Simulation summary

Q: What does a photodiode's simulation (drift-diffusion from r²SCAN and HSE06, with an input set by hand) give for HgIn2O4 (Fd-3m) (wavelength: 355, thickness: 2000, diameter: 50, bias: 3, gap: HSE06, bands: semilocal, hole mobility: 20) (remark: with an input set by hand)?
A: The photodiode bandwidth is 9.36 GHz, the quantum efficiency at 355 nm is 100 %, the bandwidth-efficiency product is 9.36 GHz and the saturation current density is 547.9 A/cm².

Task: estimate the a photodiode's simulation (drift-diffusion, with HSE06's gap and AMSET on r²SCAN's bands) result for AlCl₃ (No. 12) (remark: for evenly absorbed light, since the calculation absorbs none).
Answer: photodiode bandwidth 2.4582 GHz and saturation current density 646.3 A/cm²

Task: estimate the a photodiode's simulation (drift-diffusion, with HSE06's gap and AMSET on r²SCAN's bands) result for β-NaFeO2-type ZnGeN₂.
Answer: photodiode bandwidth 20.08 GHz, bandwidth-efficiency product 20.07 GHz, saturation current density 1585.7 A/cm² and quantum efficiency at 355 nm 100 %

Task: estimate the a photodiode's simulation (drift-diffusion, with HSE06's gap and AMSET on r²SCAN's bands) result for GeSi2O6 (C2) (wavelength: 248, thickness: 2000, diameter: 50, bias: 3, gap: HSE06, bands: semilocal) (remark: for evenly absorbed light, since the calculation absorbs none).
Answer: photodiode bandwidth 0.33 GHz and saturation current density 44.4 A/cm²